Formula; Space group; Case; Method; Remark; Result
Mo (molybdenum); No. 229; Ta_Mo-H_i pair, 108-site supercell, 3.62 Å apart, sharing 1 host neighbour, H beside 4 Mo; PBEsol on rescaled r2SCAN geometries; not checked against measurements; pair binding energy (positive when binding is favorable) 0.018 eV
Co; Fm-3m; Ti-Ti pair (Ti on Co's site), 108-site supercell, 4.29 Å apart, on lattice sites 4.30 Å apart, sharing 2 host neighbours, parallel moments; PBEsol on rescaled r2SCAN geometries; the same calculation in r2SCAN missed its lab check on indium's pairs in Cu and Ag; pair binding energy (positive when binding is favorable) -0.030 eV
Rh (metallic rhodium); No. 225; Ti_Rh-O_i pair, 108-site supercell, 3.19 Å apart, sharing 2 host neighbours, O beside 4 Rh; RPBE on rescaled r2SCAN geometries; "not checked against measurements; the interaction reaches far, so further shells and periodic images may matter"; pair binding energy (positive when binding is favorable) -0.039 eV
Ru; P63/mmc; Mg-C pair (Mg on Ru's site and interstitial C), 96-site supercell, 2.11 Å apart, sharing 4 host neighbours, C beside 5 Ru; PBEsol on rescaled r2SCAN geometries; "not checked against measurements; the interaction reaches far, so further shells and periodic images may matter"; pair binding energy (positive when binding is favorable) 0.321 eV
Al; Fm-3m; Cu-N pair (Cu on Al's site and interstitial N), 108-site supercell; RPBE on rescaled r2SCAN geometries; "not checked against measurements; may not be converged with the k-mesh"; E_b of the most stable configuration found (E_b > 0 for attraction) 0.006 eV
Cu (copper); No. 225; pair of substitutional Zn and Cl atoms on the Cu sublattice, 108-site supercell, 5.13 Å apart, on lattice sites 5.05 Å apart, sharing 1 host neighbour; r²SCAN; this method missed its lab check on indium's pairs in Cu and Ag; pair binding energy (positive when binding is favorable) 0.007 eV